Calculated properties

[B3LYP-D4/C-PCM] Si(OSiH3)(SiH3)2–H molecule in an aqueous medium, pre-attack state, target bond denoted by the dash: d(Si–H) for the bond to the leaving group = 1.487 Å
[ωB97X-D3(BJ)] gaseous SiH2(SMe), name: dihydrido(methanethiolato)silicon: Si–H distance (center to ligand) = 1.486 Å, distance between Si and S = 2.112 Å, H–Si–H angle = 111 °, smallest hydrogen–silicon–sulfur angle = 106 °, max. bond angle H-Si-S = 110 °
[PBE0-D3(BJ)] gaseous SiH3F: central-atom-to-ligand Si-H distance = 1.481 Å, central-atom-to-ligand Si-F distance = 1.601 Å, q(Si) of the central atom, IAO = 1.01 e, Bader charge of the central Si atom = 2.88 e
[ωB97X-D3(BJ)] TS(RhH(CO)4 + Si2H6 → Rh(SiH3)(CO)4 + SiH4, gas-phase silylation), singlet PES: r_Si–H (forming bond) = 1.74 Å, MBO(Si···H) for the bond being formed = 0.34
[B3LYP-D4/C-PCM] intermediate in the aqueous cleavage of the Si-H bond of SiH(SiH3)2-H (a cluster model of silicon) by water, 4 further explicit waters, in pure water, associative path; at this point: adduct: d(Si–H) for the bond to the leaving group = 1.591 Å, new-bond length d(Si–O) = 1.927 Å, bond angle between the newly attached and departing groups = 178 °
[PBE0-D3(BJ)] gaseous SiH3(CF3): central-atom-to-ligand Si-H distance = 1.479 Å, central-atom-to-ligand Si-C distance = 1.933 Å, q(Si) of the central atom, IAO = 0.59 e, Bader charge of the central Si atom = 2.71 e
[B3LYP-D4/C-PCM] second transition state in the aqueous cleavage of the Si-H bond of Si(GeH3)F2-H (a cluster model of SiGe) by F⁻, 3 further explicit waters, etchant at 1 mol/L, associative path; at this point: Si-O forms and Si-F breaks: d(Si–H) for the bond to the leaving group = 1.483 Å, modulus of the imaginary frequency ωi = 33 cm^-1, length of the partially formed Si-O bond = 3.295 Å, forming bond–leaving group bond angle = 88 °
[B3LYP-D4/C-PCM] first transition state in the aqueous oxidation of the Si-H bond of Si(OSiH3)3-H (a cluster model of silicon's native oxide) by H2O2 with F⁻, 3 further explicit waters, etchant at 1 mol/L, its parts already together, multistep oxidation; at this point: Si-O forms and H transfer: d(Si–H) for the bond to the leaving group = 1.474 Å, modulus of the imaginary frequency ωi = 77 cm^-1, length of the partially formed Si-O bond = 2.018 Å, forming bond–leaving group bond angle = 76 °